{"formula": "GeAsSe", "sg": "Pnna", "xc": "HSE06+D3(BJ)", "computed minimum direct band gap [eV]": 2.497}
{"formula": "TiGe2C3", "sg": "P6_3mc", "xc": "r²SCAN", "average volume per atom [Å3/atom]": 12.4}
{"formula": "AlAsO4", "sg": "I4_1/amd", "xc": "vdW-DF-cx", "E_f [eV/atom]": -1.86, "lab value": "AlAsO4 (P3121): formation enthalpy -2.4721 eV/atom (298.15 K)"}
{"formula": "cyclohexasulfur (S)", "case": "at 2 GPa", "xc": "HSE06+D3", "computed minimum direct band gap [eV]": 3.165}
{"formula": "Rb3KBr4F4", "sg": "Amm2", "xc": "WC", "remark": "doubtful: it includes the strain energy of another functional's geometry", "E_f [eV/atom]": -1.87}
{"formula": "VTiTa3N5", "sg": "P3m1", "xc": "r²SCAN", "E_f [eV/atom]": -1.36}
{"formula": "Bi4Rh4Se3S", "sg": "R3", "case": "uniaxial strain ε = +1.6% along [11-20]", "xc": "r²SCAN", "average volume per atom [Å3/atom]": 21.0}
{"formula": "Sn3Pb5", "sg": "P-43m", "xc": "DFT-LDA", "lowest optical-branch frequency at the BZ center (negative for an imaginary mode) [cm-1]": 18.82}